Computed values

BaCaS2O8 in R-3
functional: DFT-PBEsol
volume: 13.7 Å³ per atom

HgZnCdSe₃ in Cc, -2% uniaxial strain along [010]
functional: DFT-r2SCAN
energy relative to the unstrained cell: 1.802 meV/atom
uniaxial stress, positive in tension: -1.073 GPa